Computed values

Compound, Symmetry, Functional, Magnetic moment [μB per atom]
cristobalite-type boron arsenate, -, r²SCAN, 0.00
calcium nitride, "Pn-3m, No. 224", r²SCANh, 0.00